| crystal | symmetry | case | theory | remark | result |
|---|---|---|---|---|---|
| the gas-phase dissociative electron attachment e⁻ + MoO2(NEtMe) → MoO(NEtMe)⁻ + O | - | - | CCSD(T)//ωB97X-D3(BJ) | not checked against measurements; some of this molecule's thresholds have a large triples correction | 0 K thermochemical limit for the reaction 5.92 eV |
| surface reaction SiH₃N(CH₃)₂* → SiH₂N(CH₃)₂* + H* over MnP-structured RhSi(011), Si-terminated, axes b < a < c, with a preadsorbed Rh density of 20.2 per nm² | - | in-plane cell area 1.58 nm² | optB88-vdW//rev-vdW-DF2 | the same calculation in rev-vdW-DF2 missed its lab check on clean surfaces' barriers; the path may rise further; only an estimate, as no saddle converged; a reactant or product has no intact minimum | transition-state energy referenced to the vapour-phase reactant -0.60 eV |
| amorphous Ga-Zn oxide (Ga:Zn = 1:5) | - | Zn atom (bonded to 4 O at 1.94 to 2.04 Å) (the lower in coupling of 2 such), defect-free, quenched sample 6 | LAK on r²SCAN geometries | such values missed their lab check; a learned potential made the glass | ⁶⁷Zn NQCC (C_Q) -14.2 MHz |
| distorted, bare (100) slab of cubic TaN | - | surface N atom (bonded to 4 Ta, and to Si of the adsorbate; 0.2 Å above the adsorbate-free surface's top heavy atom) beside intact adsorbed trisilylamine, adsorbed at an areal density of 0.65/nm² | r²SCAN ΔSCF on r²SCAN+rVV10 geometries | its lab check passed, but had no case like this; the thin slab distorts; the surface is metastable, as it has a lower form; the slab is probably too thin, so it may be 0.4 eV off; at best metastable, as a reacted form is lower; a bond of the surface opens | EB(N 1s) (EF = 0, calibrated to one experimental line) 397.90 eV; N 1s relative binding energy (substrate line set to zero) -0.52 eV; N 1s CLS in the initial-state approximation, relative to the substrate peak -0.73 eV; final-state component of the N 1s CLS (referenced to the substrate line) 0.21 eV |
| reaction N(CH3)2* → CH3NCH2* + H* on D023-ZrAl3(110) | - | - | non-spin-polarized r²SCAN+rVV10//rev-vdW-DF2 in VASP | the same calculation in rev-vdW-DF2 missed its lab check; these minima needn't be the lowest | intrinsic forward barrier from the minimum immediately before the transition state 1.676 eV; barrier of the reverse reaction from the nearest minimum on the product side of the transition state 0.032 eV |
| ZrSi₂ (zirconium disilicide) | Cmcm, #63 | vacancy-assisted Au migration, Si-site substitution with a V_Si partner, c < a < b setting | PBEsol on r²SCAN geometries | the same calculation in r2SCAN missed its lab check | extrinsic diffusion activation energy (fixed vacancy concentration) 1.61 eV |
| shorted metal-ferroelectric-metal structure of Pca2_1 Hf₀.₅Zr₀.₅O₂(001) with Ti(0001) as top and bottom electrodes | - | 8 cation planes thick, ordered alloy, hcp Ti strained to fit the film, abrupt single-domain model, polarization counted from cubic fluorite, polarized from bottom to top, with one O moved from the film's outermost layer into the electrode at the top interface, one per 79 Å², neutral cell, planes counted from the interface that the polarization points away from | r²SCAN+rVV10 | not checked against measurements; the film became distorted at an interface | layer-averaged cation Bader charge (cation layer 1) 2.18 e; layer-averaged cation Bader charge (cation layer 2) 2.67 e; layer-averaged cation Bader charge (cation layer 3) 2.67 e; layer-averaged cation Bader charge (cation layer 4) 2.67 e; layer-averaged cation Bader charge (cation layer 5) 2.67 e; layer-averaged cation Bader charge (cation layer 6) 2.63 e |
| ceria (ceric oxide) | Fm3̄m, #225 | B at an interstitial site | hybrid DFT (HSE06) | a lower state may be missing; this method missed its lab check on levels | no-phonon line energy for hole trapping by the defect in charge state +2 2.65 eV; reorganisation energy λ for hole capture by a centre of charge +2 0.76 eV; average phonon energy for hole capture in charge state +2 70 meV; classical barrier for nonradiative hole capture in charge state +2 1.17 eV; Eem (radiative h⁺ capture, initial charge +2) 1.89 eV; PL band width W(300 K) for hole capture by the +2 state 0.58 eV |
| RuSi | Pm-3m | dissolved In, rich limits set by the pure elements or spontaneous vacancies, ignoring other compounds | optB86b-vdW on r²SCAN geometries | not checked against measurements | Ru-rich equilibrium activation enthalpy of interstitial diffusion, with its most stable site as the zero of energy 9.26 eV; Si-rich equilibrium activation enthalpy of interstitial diffusion, with its most stable site as the zero of energy 8.65 eV |
| a single Co adatom on bare InAs(110) | - | - | HSE06//r²SCAN+rVV10 | the same calculation in r2SCAN+rVV10 missed its lab check on barriers; the adatom is metastable, as it's lower once it enters or rearranges the surface; it may sink or react before it hops; it lies within the top layers, so is no ordinary adatom; assumes that the spin changes freely along the path | adatom migration barrier for hopping in the most favourable direction 0.096 eV; hopping diffusion barrier E_hop along the next-easiest direction after the easiest 0.841 eV |
| Lu(iPr-guan)3 crystal | - | molecular crystal, sp. gr. P1̄, Z(primitive) = 2, assumed isotypic with the Er analogue | rev-vdW-DF2 | - | mean bond length ⟨d(Lu–N)⟩ 2.319 Å; shortest intermolecular d(H···H) 2.19 Å; smallest intermolecular C–H separation 2.77 Å; shortest intermolecular d(C···C) 3.51 Å |
| ZrN (zirconium(III) nitride) | Fm3̄m, #225 | Feᵢ migration | PBEsol on r²SCAN geometries | not checked against measurements | migration barrier in all three dimensions 0.21 eV; formation energy of the highest transition state for Fe migration, referenced to bulk Fe 6.49 eV |
| splitting of the Ge-Ge bond by HF under aqueous conditions in the GeH₂(GeH₃)-GeH₃ cluster representing germanium | - | etchant at 1 mol/L, no additional explicit waters, direct adduct-free path | ωB97M-V/C-PCM//B3LYP-D4 | this method missed its lab check | complexation free energy at 25 °C (reactant complex minus separated reactants) 29.7 kJ/mol; Gibbs energy of the transition state relative to the separated reactants (Ge-F forming, Ge-Ge breaking and H transfer, 25 °C) 213.7 kJ/mol; G_rel of the product complex (25 °C, reference: infinitely separated reactants) 7.4 kJ/mol |
| a-In–Ga–Zn–O with cation ratio In:Ga:Zn = 3:2:1 | - | Zn atom (bonded to 4 O; 2.29 Å from the defect) at interstitial H (charge -1; as H on metal; nearest metals In at 1.9 Å, In at 1.9 Å, Zn at 2.3 Å, In at 2.7 Å and Ga at 3.3 Å) | HSE06 on r²SCAN geometries | such values missed their lab check; a learned potential made the glass; usually not the lowest form at this charge; the sign means little, as η is near 1 | ⁶⁷Zn NQCC (C_Q) -26.2 MHz |
| homogeneous gas reaction in which NiCl₂ oxidatively adds SiHCl₃ to afford NiH(SiCl₃)Cl₂ | - | - | transition-state theory with Eckart tunneling on PW6B95-D3(BJ)//ωB97X-D3(BJ) | the same calculation in ωB97M-V missed its lab check on rates; in ωB97M-V at 300 °C it's limited by the product's own Gibbs energy, so only an upper bound; a species has a lower, rearranged form; a species has a lower isomer; part of the path wasn't followed, so the barrier may be higher; needs a change of spin, so may be far slower; a far lower saddle may exist; may be far slower at low pressure; a species is a high-lying quintet, not what would really form | log10 of the high-pressure-limit rate constant (cm³ molecule⁻¹ s⁻¹) for the triplet pathway at 100 °C -57.1; log10 of the high-pressure-limit rate constant (cm³ molecule⁻¹ s⁻¹) for the triplet pathway at 200 °C -47.5; log10 of the high-pressure-limit rate constant (cm³ molecule⁻¹ s⁻¹) for the triplet pathway at 300 °C -41.3; log10 of the high-pressure-limit rate constant (cm³ molecule⁻¹ s⁻¹) for the triplet pathway at 400 °C -36.8 |
| antipolar orthorhombic (Pbca) Hf0.5Zr0.5O2 with uncompensated vacancies on 1.56% of the O sites | - | clamped to the polar phase's (111) plane at -2% biaxial strain, in its own lowest orientation, one quasi-random Hf16Zr16O63 cell | r²SCAN+rVV10 | - | volume per cation 32.50 Å^3; in-plane film stress, averaged over the two in-plane directions (tensile > 0) -8.0 GPa |
| Mg on Ga's site near the interface of Si3N4 on the polar faces of GaN | - | 0.9 Å into the GaN from interface 1, the Ga face, (0001), of GaN against Si3N4 | HISS | one site in one model; shallow levels aren't counted | stable defect charge at EF − EV = 0, with EV that of GaN 0.00 e; q(EF = E_CBM), GaN -1 e |
| interstitial F in amorphous InGaZnO₄ (cooling rate of 3 × 10¹² K/s) | - | - | DFT (r2SCAN) | a learned potential made the glass; not checked against measurements; a lower hop is often missed; one hop doesn't show how mobile it is | spread (standard deviation) across sites of the lowest one-hop diffusion barrier of F, charge -1 0.39 eV |
| LiF(100) slab | - | ligand transfer F* + SiBr(CH3)3 → Br* + SiF(CH3)3, which hands Br to a top Li atom (originally bonded to 5 F), surface area of 1.18 nm² per cell | r²SCAN+rVV10 | not checked against measurements; the product has a lower form | E_rxn, isolated reactants to isolated products 1.42 eV; desorption energy of the volatile product 1.15 eV |
| Ge(111):H (1 H per top Ge) | - | etch step (*Ge)GeH2(OH) + H2O(g) → *GeH + GeH2(OH)2(g) (H2O breaking the last Ge-Ge back bond), simulation cell of 1.25 nm² | r²SCAN+rVV10 | not checked against measurements | adsorption energy of the pre-reaction complex (negative if exothermic) -0.36 eV; E(separated products) − E(separated reactants) 0.28 eV; energy of reaction from infinitely separated reactants to surface-bound products prior to desorption 0.09 eV; desorption energy E_des of the volatile product 0.19 eV |
| InAl3P4 | P-43m | Zr on In's site, an ordered alloy | hybrid DFT (HSE06) | - | minimum Zr–P interatomic distance in charge state +1 2.52 Å; Zr dopant offset from the lattice site at q = +1 0.02 Å; minimum Zr–P interatomic distance in charge state 0 2.53 Å; Zr dopant offset from the lattice site at q = 0 0.01 Å |
| gas-phase ligand exchange Ru(acac)2(CO)2 + SiH2I2 → Ru(acac)I(CO)2 + SiH2IOC(CH3)(CHC(CH3)(O)) | - | acac: acetylacetonate | PBE0-D3(BJ)//ωB97X-D3(BJ) (ωB97X-V for some structures) | not checked against measurements | 298 K activation enthalpy for the singlet channel measured from the separated-reactant asymptote 56.8 kJ/mol |
| rutile GeO₂ (P42/mnm) with Nb/(Nb+Ge) = 4.17% (1.5×10²¹ cm⁻³) | - | neutral dopants arranged periodically, fixed undoped r2SCAN cell, without spin-orbit interaction | DFT (r2SCAN) | not checked against measurements; one dopant per cell can't show mixed charge states | free carriers per dopant in the host bands 0.00 |
| a-Ga₂O₃ | - | O atom (bonded to 3 Ga; 3.87 Å from the defect) at interstitial H (charge -1; as H on metal; nearest metals Ga at 1.6 Å, Ga at 2.0 Å, Ga at 2.7 Å, Ga at 2.9 Å and Ga at 2.9 Å) | LAK on r²SCAN geometries | such values missed their lab check; a learned potential made the glass; usually not the lowest form at this charge | ¹⁷O C_Q 3.87 MHz |